First-principles data

In experiments on CaAl2O4 (monoclinic, P21/c), the formation enthalpy is -2323 kJ/mol, or -3.439 eV/atom. calcium ferrite-type CaAl2O4 [Pnma] was studied in PBE0, where its ΔHf equals -3.1 eV/atom.
Sc3ZrN [R3m, no. 160] was studied in r2SCAN, where its volume equals 19 Å^3/atom.